Y-doped ferroelectric orthorhombic HfO2 (Pca2_1) with 12.5% of the cations substituted, the dopants clustered on neighboring sites and charge-compensating vacancies on 3.12% of the O sites (stress-free, Hf28Y4O62 cell, uniform polarization reversal with the polar and spacer layers swapping roles) was studied in r²SCAN+rVV10 (remark: not checked against measurements), where its switching barrier equals 57.1 meV per formula unit, its energy of the reversed state relative to the start, with the dopants left in place equals 44.8 meV per formula unit and its spontaneous polarization (half the charge switched along c) equals 42.5 μC/cm².

polar orthorhombic (Pca21) HfO2 with Si on 3.12% of the cation sites and Sn on 3.12% of the cation sites (stress-free, one quasi-random Hf30SiSnO64 cell, uniform polarization reversal with the polar and spacer layers swapping roles) was studied in LDA (remark: not checked against measurements; another path to the same state is lower), where its switching barrier equals 91.0 meV per formula unit.

Within HSE06 on r²SCAN+rVV10 geometries, polar orthorhombic (Pca21) HfO2 with Ca on 6.25% of the cation sites and W on 6.25% of the cation sites (stress-free, one quasi-random Hf28Ca2W2O64 cell, uniform polarization reversal with the polar and spacer layers swapping roles) (remark: not checked against measurements; may be too low, as this method's own top may lie elsewhere; another path to the same state is lower) is found to have a switching barrier of 21.6 meV per formula unit.

Within HSE06 on r²SCAN+rVV10 geometries, La,Nb-codoped polar orthorhombic HfO2 (Pca2₁) with 6.25% La and 6.25% Nb on the cation sites ((001) film at -2% biaxial strain, one quasi-random Hf28La2Nb2O64 cell, uniform polarization reversal with the polar and spacer layers swapping roles) (remark: not checked against measurements) is found to have a switching barrier of 55.0 meV per formula unit.